First-principles data

r²SCAN+rVV10 run on monoclinic SmRhO3 in P2_1/m finished: E_form = -2.43 eV/atom
r2SCAN meta-GGA run on monoclinic ordered K0.25Na0.75GaTe2 in P2_1 finished: calculated Eg^SOC = 1.83 eV